{"compound": "Gd2Tl15Ge2", "space_group": "R-3m", "method": "PBE+U", "maximum site-projected spin moment [μ_B]": 7.040}
{"compound": "Hg2CuTi-type Ti2CoSi", "method": "PBE", "a-axis lattice constant [Å]": 6.021, "calculated density [g/cm3]": 5.561, "average nearest-neighbour interatomic distance [Å]": 2.607, "minimum first-shell distance around Co [Å]": 2.607, "longest Co bond length in the first coordination shell [Å]": 2.607}